## tetragonal intermetallic Ta2Al (space group #139)
r²SCAN results
calculated band gap: 0.0 eV
experiment: Ta2Al (P42/mnm): band gap 0 eV (metallic, no gap)

## IrCuS4 (space group P2/m)
GGA-PBEsol results
volume: 17 Å³/atom

## tetragonal intermetallic TiMn2Fe5 (space group #139), at 5 GPa
DFT-LDA results
net moment: 0.3 μB/atom

## orthorhombic In4P2BiSb (space group #25), -1% uniaxial strain along [100]
r²SCAN results
energy relative to the unstrained cell: 0.707 meV/atom
uniaxial stress, positive in tension: -0.716 GPa

## monoclinic ZrVSi2O7 (space group #5), spins ferromagnetic
mBEEF results
remark: doubtful: it includes the strain energy of another functional's geometry
energy of formation: -3.1 eV/atom

## cubic barium titanium tantalum oxide Ba2TiTaO6 (space group #225), at 3 GPa
r²SCAN results
lattice constant a: 8.064 Å
density: 7.592 g/cm³
mean distance to the nearest neighbour: 2.181 Å
shortest distance from Ti to its first shell of neighbours: 2.019 Å
longest distance from Ti to its first shell of neighbours: 2.019 Å
change in volume: -1.601 %

## orthorhombic intermetallic LiAu4 (space group #71)
SevenNet-l3i5 (machine-learned potential) results
bulk modulus: 101 GPa

## orthorhombic intermetallic La2Rh2PdSn3 (space group #38)
SevenNet-l3i5 (machine-learned potential) results
volume: 24 Å³/atom

## cubic intermetallic Au2CuSn (space group #225)
r²SCAN results
density: 13.46 g/cm³
mean distance to the nearest neighbour: 2.847 Å
lattice constant a: 6.575 Å
mean distance from the Au site to its 8 nearest neighbours: 2.847 Å

## tetragonal cobalt silicide Co4Si (space group #87), spins ferromagnetic
r²SCAN results
net moment: 1.3 μB/atom

## monoclinic In2Ge2Te7 (space group #12)
MACE-MPA-0 (machine-learned potential) results
volume: 38 Å³/atom

## trigonal Mo2VSe2Te4 (space group #156)
r²SCAN results
largest spin moment on one atom: 1.276 μB